Calculations on the S recoil in tungsten disulphide (2H polytype, bonded to 3 W, 150-atom supercell at 0 K, r2SCAN+rVV10 lattice, recoil along [0.7 0.3 -1 0.48], 31° off a bond direction, passing 0.8 Å from the S atom 4.4 Å ahead, single trajectory at 56.3 eV recoil) with r2SCAN molecular dynamics yield a recoil atom kinetic energy after 39.24 fs of 15.73 eV, a recoil atom kinetic energy after 58.14 fs of 9.62 eV, a recoil atom kinetic energy after 89.43 fs of 0.19 eV, a recoil atom kinetic energy after 133.63 fs of 1.98 eV, a recoil atom kinetic energy after 197.01 fs of 2.17 eV and a recoil atom kinetic energy after 293.95 fs of 1.68 eV.
With HSE06 on r2SCAN+rVV10 geometries, we obtain for Li/Hf co-doped rocksalt GaN with 2.08% Li and 4.17% Hf on the cation sites (σ = 0, single SQS configuration, Ga₄₅Hf₂LiN₄₈) (remark: not checked against measurements) a highest occupied level relative to that of the wurtzite phase, aligned at the anions of -0.22 eV and a conduction band minimum relative to that of the wurtzite phase, anion-aligned of -1.18 eV.
With rev-vdW-DF2, we obtain for an ordered monolayer of the thiol C11H24S (R-SH → RS* + ½ H2, R = undecyl) on bare Ir(111) (5.24 molecules per nm², 1 per cell) (remark: not checked against measurements) a surface work function prior to functionalisation of 5.79 eV.
Calculations on an In atom (bonded to 5 O and 1 H; to 5 O without the defect; 2.15 Å from the defect) at two interstitial H from a split H2 (charge 0; as one H on metal and a hydroxyl; the metals nearest to either H are Zn at 1.7 Å, In at 2.1 Å, In at 2.6 Å, In at 2.8 Å and In at 2.9 Å) in amorphous In-Zn oxide (In:Zn = 2:1) with LAK on r2SCAN geometries (remark: such values missed their lab check, which had only other elements; a learned potential made the glass) yield a quadrupole coupling constant C_Q of ¹¹⁵In of 152 MHz.
With PBEsol, we obtain for the band of the antisymmetric Mo-F stretch of F bonded to Mo and Rh (the higher in wavenumber of 2 such; one mode per cell) at the reacting site after the step MoF6 → MoF5* + F* on pristine Rh(111) (cell covering 1.0 square nanometres) (remark: such values missed their lab check in r2SCAN+rVV10; the product may have lower forms) an ω_harm of 505 cm⁻¹.
Calculations on atomic C adsorbed on Al-terminated D023-ZrAl3(110) with optB88-vdW//rev-vdW-DF2 (remark: the same calculation in rev-vdW-DF2 missed its lab check) yield a ΔE_f [CH₄(g)/H₂(g) reference] of 1.88 eV.
Calculations on an O atom (bonded to 2 Ga and 1 Zn; 2.88 Å from the defect) at interstitial H (charge -1; as H on metal; nearest metals Ga at 1.6 Å, Ga at 2.5 Å, Zn at 2.7 Å, Ga at 2.8 Å and Zn at 3.0 Å) in amorphous ternary oxide containing gallium and zinc in a mole ratio of 1 to 1 with HSE06 on r2SCAN geometries (remark: such values missed their lab check; a learned potential made the glass; usually not the lowest form at this charge; includes a lasting rearrangement of the glass) yield an oxygen-17 quadrupolar coupling C_Q of 4.10 MHz.
Calculations on Hf(HCl)Cp(NH)Cl adsorbed on Hf/N-terminated HfN(100) with rev-vdW-DF2 (remark: this method missed its lab check; some starts fell apart, so it may be short-lived) yield a ΔE_form, energy zero set by solid Hf and CH₄, HCl, NH₃ and H₂ gases of 0.40 eV.
Calculations on an MFM capacitor at V = 0 (film: Pca21 Hf₀.₅Zr₀.₅O₂ (001), both electrodes: TiN (111) with Ti termination) (8 cation planes thick, ordered alloy, rock-salt TiN strained to fit the film, abrupt single-domain model, polarization counted from cubic fluorite, with 1 O added for each outermost cation at its top interface, polarized away from the top interface) with PBEsol with a finer k-mesh on r2SCAN+rVV10 geometries (remark: the same calculation in HSE06 missed its lab check; the film became distorted at an interface) yield an electron SBH at the interface on the head side of the polarization vector of 0.28 eV.
Calculations on (CH3)2NNH2 adsorbed on Ru(0001) precovered with 5.9 CH3 per nm² (1.02 nm² cell) with r2SCAN+rVV10//rev-vdW-DF2 (remark: the same calculation in rev-vdW-DF2 missed its lab check on clean surfaces) yield an adsorption energy (negative values indicate binding) of -1.03 eV and a change in adsorption energy relative to the clean surface (positive = weaker binding) of 1.03 eV.
Calculations on polar orthorhombic Hf₀.₅Zr₀.₅O₂ (space group 29) with cation-site Ba at 3.12% and compensating O vacancies on 1.56% of the O sublattice (epitaxially strained to the (001) plane of the polar phase at 0% biaxial strain, in its own lowest-energy orientation, single Zr₁₆Hf₁₅BaO₆₃ SQS) with r2SCAN+rVV10 (remark: not checked against measurements) yield a smallest pseudocubic lattice constant of 5.043 Å, a b_pc (a_pc ≤ b_pc ≤ c_pc) of 5.090 Å and a longest pseudocubic lattice constant of 5.272 Å.
With r2SCAN+rVV10 with HSE06 band edges, we obtain for the titanium interstitial in AlGaSb₂ in #115 (ordered alloy) (remark: a lower state may be missing; a charge may not be stable; such peaks were too low in GaN) a peak photon energy emitted if electron capture by the +2 charge state is radiative of 0.85 eV.